formula & space group & case & theory & hole mass (harmonic mean over directions) [m_e] \\
\hline
C5H5BO4 & P21/c & biaxially strained by +1.2% in the (001) plane & r2SCAN+D3(BJ) & 2.469 \\